At the HSE level, an N atom (bonded to 4 Ga at 1.93 to 1.97 Å; 3.2 Å from the defect's centre; 5.9 Å into the GaN from the interface at the N face (000-1) of GaN) at an N vacancy (charge -1; 6.0 Å into the GaN from the interface at the N face (000-1) of GaN) in a stack of Si3N4/GaN stack with interfaces on the polar GaN faces (remark: one small model of the interface) shows a ground-state intrinsic atomic orbital (IAO) charge on the nitrogen atom of -0.85 e.
According to HSE, an N atom (bonded to 1 H at 1.02 Å and 2 Si at 1.75 Å; 4.6 Å from the defect's centre; 4.6 Å into the amorphous Si2N2O from the other interface) at an O vacancy (charge 0; 2.8 Å into the amorphous Si2N2O from the interface) in a stack of Si2N2O/Si(001) interface (remark: one small model of the interface) has a ground-state intrinsic atomic orbital (IAO) charge on the nitrogen atom of -1.02 e.